Computed values

half-Heusler MgPdSb was studied in DFT (PBE), where its heat of formation equals -0.62 eV/atom.
Within r²SCAN+rVV10, CsCu2I3 [No. 63] is found to have a heat of formation of -0.72 eV/atom.
GaAlO3 [R32] was studied in r2SCAN meta-GGA, where its heat of formation equals -2.68 eV/atom.
Within r²SCAN+U, RuV3O8 [No. 12] is found to have a heat of formation of -2.15 eV/atom.